First-principles data

hexagonal Am(BF4)3 (P6_3/m, #176) by DFT-r2SCAN → saturation magnetization 0.34 T